Computed values

HF adsorbed on α-cristobalite SiO2(101) with 4.9 NH2 per nm², coverage 0.61 per nm², intact; r2SCAN+rVV10 (remark: the surface is metastable, as it has a lower form); deformation energy of the surface: 0.32 eV; E_def(adsorbate): 0.21 eV; adsorbate-surface interaction energy E_int at the adsorbed geometry: -1.27 eV; nonlocal dispersion contribution to the adsorption energy: -0.06 eV; change in zero-point vibrational energy on adsorption: 0.06 eV; highest harmonic wavenumber of the adsorbate: 2338 cm⁻¹